[RPBE//r²SCAN+rVV10] OH-terminated α-cristobalite SiO2(101) (4.9 single silanols/nm²), etch step (*NH)(*O)2SiF + HF(g) + HF(g) → (*O)2SiF2···*NH2 + HF(g) (HF adding across the Si-N back bond, with a second HF as the proton's relay; NH in place of one of the site's O neighbours), 1.63 nm² supercell (remark: not checked against measurements; a better way to the gas may need less): reaction energy of the product desorption step = 0.48 eV